Simulation summary

orthorhombic CaSrBa2Sb2O [Immm, no. 71] was studied in r2SCAN+rVV10 shifted to the HSE06 gap, where its refractive index along the a axis at 589 nm equals 3.03, its index of refraction for b-polarized light (589 nm) equals 3.16 and its c-axis refractive index at 589 nm equals 3.17.
Within r2SCAN+rVV10 shifted to the HSE06 gap, triclinic C26H20N4O18Tb2 [P-1, no. 2] is found to have a n(589 nm) at 54° from c of 1.57, a n (λ = 589 nm, E at 48° to b) of 1.92 and a n (λ = 589 nm, E at 45° to b) of 1.98.
Within r2SCAN+U shifted to the HSE06 gap, orthorhombic MgMn2O9P2 [Pnma, no. 62] is found to have a refractive index along the a axis at 589 nm of 1.92, an index of refraction for b-polarized light (589 nm) of 2.06 and a c-axis refractive index at 589 nm of 1.88.
Within r2SCAN shifted to the HSE06 gap, CaPdO(AsO4) [P-1] is found to have a n(589 nm) at 17° from c of 1.63, a refractive index at 589 nm for light polarized at 53° to a of 2.20 and a n (λ = 589 nm, E at 27° to b) of 2.49.
WMoSe2S2 [P-6m2] was studied in r2SCAN+rVV10 shifted to the HSE06 gap, where its no(589 nm) equals 4.83 and its c-axis refractive index at 589 nm equals 3.34.
Within r2SCAN shifted to the HSE06 gap, monoclinic Mo2MgO7 [P21/c, no. 14] (remark: the DFT code lacked the memory to interpolate this spectrum, and summed it over its coarse mesh of k-points alone, so its values can be far off) is found to have a refractive index along the a axis at 589 nm of 1.89, an index of refraction for b-polarized light (589 nm) of 1.97 and a n(589 nm, E ⊥ ab) of 1.98.
Within r2SCAN+rVV10 shifted to the HSE06 gap, triclinic Si2C3H6Cl4 [P-1, no. 2] is found to have a n (λ = 589 nm, E at 43° to b) of 1.66, a n(589 nm) at 31° from c of 1.70 and a refractive index at 589 nm for light polarized at 28° to a of 1.71.
NaTa(AsO4)2 [C2/m] was studied in r2SCAN shifted to the HSE06 gap, where its index of refraction for b-polarized light (589 nm) equals 1.81, its refractive index at 589 nm for light polarized at 6° to a equals 1.82 and its principal refractive index at 589 nm (axis nearly normal to the ab plane) equals 1.85.
triclinic C14H13AgBF4N5 [P-1, no. 2] was studied in r2SCAN+rVV10 shifted to the HSE06 gap, where its refractive index at 589 nm for light polarized at 27° to a equals 1.54, its n (λ = 589 nm, E at 10° to b) equals 1.81 and its n(589 nm) at 28° from c equals 2.22.
Within r2SCAN shifted to the HSE06 gap, triclinic Zr5Mg2O12 [P-1, no. 2] is found to have a refractive index at 589 nm for light polarized at 56° to a of 2.03, a n (λ = 589 nm, E at 37° to b) of 2.07 and a refractive index at 589 nm for light polarized at 38° to a of 2.08.
Within r2SCAN shifted to the HSE06 gap, tetragonal TiHfON2 [I4mm, no. 107] is found to have a no(589 nm) of 2.80 and a c-axis refractive index at 589 nm of 2.21.
Within r2SCAN+rVV10 shifted to the HSE06 gap, Ca(SH)I [P63mc] is found to have a no(589 nm) of 1.95 and a c-axis refractive index at 589 nm of 1.94.
Within r2SCAN shifted to the HSE06 gap, BaCaZr2O6 [Cmmm] is found to have a refractive index along the a axis at 589 nm of 2.06, an index of refraction for b-polarized light (589 nm) of 2.04 and a c-axis refractive index at 589 nm of 2.06.
rhombohedral Y3TmTl4S8 [R-3m, no. 166] was studied in r2SCAN+rVV10 shifted to the HSE06 gap, where its no(589 nm) equals 2.70 and its c-axis refractive index at 589 nm equals 2.81.
ZrTi2O6 [Cm] was studied in r2SCAN shifted to the HSE06 gap, where its c-axis refractive index at 589 nm equals 2.22, its index of refraction for b-polarized light (589 nm) equals 2.28 and its n(589 nm) for E ⊥ bc equals 2.30.
monoclinic AuBiBaSe3 [P21/m, no. 11] was studied in r2SCAN shifted to the HSE06 gap+SOC, where its refractive index at 589 nm for light polarized almost perpendicular to the bc plane equals 3.73, its n(589 nm) at 3° from c equals 3.76 and its index of refraction for b-polarized light (589 nm) equals 3.84.